DFT results

compound & symmetry & method & volume [Å³/atom] \\
\hline
Ni2SnPb7 & C2 & PET-OMat-S (machine-learned potential) & 28.0 \\
Ba2Sr2AsBiO & Imm2 & PBEsol & 31.7 \\